{"formula": "Ga₂Mo₂C", "sg": "P6₃/mmc, No. 194", "case": "under uniaxial strain of -0.8% in the [0001] direction", "xc": "optPBE-vdW", "mean density of states in a window of roughly ±0.2 eV centred on EF [states/eV per atom]": 0.445, "total energy per atom referenced to zero strain [meV per atom]": 0.738, "σ_uniaxial (tensile > 0) [GPa]": -2.201}
{"formula": "Co₂TiTa", "sg": "P4/mmm, No. 123", "case": "under uniaxial strain of -3% in the [001] direction", "xc": "HLE17", "mean density of states in a window of roughly ±0.2 eV centred on EF [states/eV per atom]": 1.345, "average Fermi velocity [10⁵ m/s]": 3.140}
{"formula": "Ge₃Te₄", "sg": "R3̄m, No. 166", "xc": "vdW-DF-cx", "mean density of states in a window of roughly ±0.2 eV centred on EF [states/eV per atom]": 0.532}
{"formula": "Fe₃PdPt", "sg": "I4mm, No. 107", "xc": "HSE06", "mean density of states in a window of roughly ±0.2 eV centred on EF [states/eV per atom]": 0.419, "spin polarisation in the vicinity of the Fermi level [%]": -54.26, "maximum spin magnetic moment on a single atom [μ_B]": 3.325}
{"formula": "Cu₃Ni₄Co", "sg": "P2/m, No. 10", "case": "(001) biaxial strain, ε = +1%", "xc": "r2SCAN", "mean density of states in a window of roughly ±0.2 eV centred on EF [states/eV per atom]": 0.856, "spin polarisation in the vicinity of the Fermi level [%]": -60.27, "maximum spin magnetic moment on a single atom [μ_B]": 2.010}
{"formula": "RhV₃Hf₂", "sg": "R3̄m, No. 166", "case": "(0001) biaxial strain, ε = -0.5%", "xc": "r2SCAN", "mean density of states in a window of roughly ±0.2 eV centred on EF [states/eV per atom]": 0.567, "total energy per atom referenced to zero strain [meV per atom]": 0.628, "average of the two in-plane principal stresses (tension taken as positive) [GPa]": -1.233}
{"formula": "Cu₃Ni₅", "sg": "Cmmm, No. 65", "xc": "PBEsol+SOC", "mean density of states in a window of roughly ±0.2 eV centred on EF [states/eV per atom]": 1.235, "maximum spin magnetic moment on a single atom [μ_B]": 0.447, "maximum absolute local orbital moment [μ_B]": 0.037}
{"formula": "SnY₄SbS₂", "sg": "P2/m, No. 10", "xc": "HSE06", "mean density of states in a window of roughly ±0.2 eV centred on EF [states/eV per atom]": 0.272, "G_VRH [GPa]": 43.35, "isotropic Young's modulus in the Voigt–Reuss–Hill (VRH) scheme [GPa]": 107.9, "Poisson's ratio (Hill)": 0.245, "longitudinal sound speed in the polycrystalline material [km/s]": 4.875, "aggregate shear-wave velocity VS [km/s]": 2.833}
{"formula": "L12 Pd₃V", "case": "(001) plane strained biaxially by +1%, remaining dimensions unchanged", "xc": "PBEsol+SOC", "mean density of states in a window of roughly ±0.2 eV centred on EF [states/eV per atom]": 1.235, "maximum spin magnetic moment on a single atom [μ_B]": 1.366, "maximum absolute local orbital moment [μ_B]": 0.025}
{"formula": "Ni₃Fe₂Mn₅", "sg": "P4/mmm, No. 123", "xc": "optB88-vdW", "mean density of states in a window of roughly ±0.2 eV centred on EF [states/eV per atom]": 1.006, "spin polarisation in the vicinity of the Fermi level [%]": 12.99, "maximum spin magnetic moment on a single atom [μ_B]": 3.367}
{"formula": "Ag₂Si₃", "sg": "P3̄m1, No. 164", "case": "constrained to the Pt₂Si₃ lattice", "xc": "AM05", "mean density of states in a window of roughly ±0.2 eV centred on EF [states/eV per atom]": 0.365}
{"formula": "CdMnSc₂C", "sg": "P4/mmm, No. 123", "case": "constrained to the Sc₂MnAuC lattice", "xc": "SOGGA", "remark": "doubtful", "mean density of states in a window of roughly ±0.2 eV centred on EF [states/eV per atom]": 0.664}
{"formula": "FeMn₂As", "sg": "F4̄3m, No. 216", "xc": "BEEF-vdW", "remark": "doubtful", "mean density of states in a window of roughly ±0.2 eV centred on EF [states/eV per atom]": 0.746, "average Fermi velocity [10⁵ m/s]": 1.693, "spin polarisation in the vicinity of the Fermi level [%]": 97.72, "maximum spin magnetic moment on a single atom [μ_B]": 2.659}
{"formula": "Ba₃GeAlSn₂", "sg": "Imm2, No. 44", "xc": "MS-PBEl", "mean density of states in a window of roughly ±0.2 eV centred on EF [states/eV per atom]": 0.471}
{"formula": "Hf5Si2N3", "sg": "R-3m", "xc": "r2SCAN", "mean density of states in a window of roughly ±0.2 eV centred on EF [states/eV per atom]": 0.295}
{"formula": "WAgCoCu", "sg": "F-43m", "xc": "PBEsol", "remark": "doubtful", "mean density of states in a window of roughly ±0.2 eV centred on EF [states/eV per atom]": 0.964, "maximum spin magnetic moment on a single atom [μ_B]": 0.710}
{"formula": "ZrMo₄", "sg": "I4/m, No. 87", "case": "constrained to the Ta₄Zr lattice", "xc": "PBEsol", "mean density of states in a window of roughly ±0.2 eV centred on EF [states/eV per atom]": 0.647}
{"formula": "In₅Cu₃Ag₂", "sg": "P3m1, No. 156", "case": "constrained to the Ni₂Cu₃In₅ lattice", "xc": "MGGAC", "remark": "doubtful", "mean density of states in a window of roughly ±0.2 eV centred on EF [states/eV per atom]": 0.313}
{"formula": "PbCuLa", "sg": "P6₃mc, No. 186", "case": "constrained to the DyCuPb lattice", "xc": "r2SCAN", "mean density of states in a window of roughly ±0.2 eV centred on EF [states/eV per atom]": 0.155}
{"formula": "Nb₂Zr₂CN", "sg": "P3m1, No. 156", "xc": "WC", "mean density of states in a window of roughly ±0.2 eV centred on EF [states/eV per atom]": 0.684}
{"formula": "Pt₂S₂SeTe", "sg": "Cm, No. 8", "xc": "rev-vdW-DF2", "mean density of states in a window of roughly ±0.2 eV centred on EF [states/eV per atom]": 0.257}
{"formula": "Ag₂PdMg₄", "sg": "R3̄m, No. 166", "xc": "r2SCAN", "mean density of states in a window of roughly ±0.2 eV centred on EF [states/eV per atom]": 0.337, "G_VRH [GPa]": 29.02, "isotropic Young's modulus in the Voigt–Reuss–Hill (VRH) scheme [GPa]": 75.57, "C11 [GPa]": 105.8, "C12 [GPa]": 49.23, "C13 [GPa]": 41.26}
{"formula": "Co₂Pt₅Zr", "sg": "I4/mmm, No. 139", "xc": "LDA", "mean density of states in a window of roughly ±0.2 eV centred on EF [states/eV per atom]": 1.000, "spin polarisation in the vicinity of the Fermi level [%]": -50.53, "maximum spin magnetic moment on a single atom [μ_B]": 1.820}
{"formula": "In₃Cu₃Pd₂", "sg": "P6̄2m, No. 189", "xc": "r2SCAN", "mean density of states in a window of roughly ±0.2 eV centred on EF [states/eV per atom]": 0.204}
{"formula": "Ti3Cu", "sg": "Pm-3m", "xc": "LDA", "mean density of states in a window of roughly ±0.2 eV centred on EF [states/eV per atom]": 1.724, "average Fermi velocity [10⁵ m/s]": 1.641}
{"formula": "GaAl₂P₂As", "sg": "Immm, No. 71", "case": "under an applied pressure of 10 GPa", "xc": "r2SCAN", "mean density of states in a window of roughly ±0.2 eV centred on EF [states/eV per atom]": 0.367}
{"formula": "Al₄RuNi₂", "sg": "R3m, No. 160", "xc": "r2SCAN", "mean density of states in a window of roughly ±0.2 eV centred on EF [states/eV per atom]": 0.649}
{"formula": "NiCo₂Mn", "sg": "P4/mmm, No. 123", "xc": "PBEsol+SOC", "mean density of states in a window of roughly ±0.2 eV centred on EF [states/eV per atom]": 1.451, "maximum spin magnetic moment on a single atom [μ_B]": 2.107, "maximum absolute local orbital moment [μ_B]": 0.016}
{"formula": "TiRu₄Ta₃", "sg": "I4/mmm, No. 139", "xc": "r²SCAN+rVV10+SOC", "mean density of states in a window of roughly ±0.2 eV centred on EF [states/eV per atom]": 0.824}
{"formula": "Co₂SrB₂", "sg": "Fddd, No. 70", "xc": "PBEsol", "mean density of states in a window of roughly ±0.2 eV centred on EF [states/eV per atom]": 0.263}
{"formula": "Sc3Rh2Pt", "sg": "P4/mmm", "case": "-1% biaxial strain in the (001) plane", "xc": "r²SCAN+SOC", "remark": "doubtful: the k-mesh, or the interpolation on it, may be too coarse", "mean density of states in a window of roughly ±0.2 eV centred on EF [states/eV per atom]": 0.396, "total energy per atom referenced to zero strain [meV per atom]": 2.410, "average of the two in-plane principal stresses (tension taken as positive) [GPa]": -2.373}
{"formula": "Ba2In2P2O", "sg": "I4/mmm", "xc": "r2SCAN", "mean density of states in a window of roughly ±0.2 eV centred on EF [states/eV per atom]": 0.487}